Formula, Symmetry, Case, Functional, Remark, ΔHf (EF = E_VBM + Eg/2) [eV]
tetragonal ordered Cd₀.₅Zn₀.₅S, P4̄m2, "substitutional lithium impurity at the cadmium site, in the growth that favours it most", r2SCAN with HSE06 band edges, -, 0.12
orthorhombic Na₂PbI₄, Cmmm, "substitutional oxygen impurity at the iodine site, site 4g at 0.24 0 0, in the growth that favours it most", r2SCAN+rVV10 with HSE06 band edges, further charges may be stable, 1.22